First-principles data

According to MACE-MPA-0 (machine-learned potential), RbZrFeAs2 (I-4m2) (remark: doubtful: it relaxed to a cell whose proportions differ from the given one's by over 8%) has an elastic stiffness c44 of 12.67 GPa.
According to r2SCAN, rock salt MgS has a computed bandgap of 3.46 eV.
At the r2SCAN level, a neutral Ga vacancy (V(Ga)) (site 1 of 2) in ScInGa2O6 (R3) (40-atom cell, μ_i = μ_i(pure element)) shows a defect formation energy of 9.37 eV.
According to PBEsol, ordered Hg0.5Zn0.5S0.5Se0.5(11-20) surface (P3m1) (d_slab = 6.0 Å) has a specific surface energy of 0.21 J m-2.
According to r2SCAN+rVV10, ordered BiSbS1.5Se1.5 (Pm) (remark: doubtful: it includes the strain energy of another functional's geometry) has a formation enthalpy of -0.38 eV/atom.
According to r2SCAN, a neutral Re-on-S antisite in ReSTe (I-4m2) (24-atom cell) has a total magnetic moment per cell of 3.003 μB and a maximum local spin moment of 2.514 μB.
At the LDA level, HfGeO4(001) surface (I4_1/a) (d_slab = 5.3 Å) shows an electron affinity (EA) of 4.47 eV.
According to PBE+D3(BJ), a two-dimensional structure of ordered HfS0.75Se1.25 (Cm) (1 monolayer) (remark: doubtful) has a conduction-band effective mass of 0.34 m_0.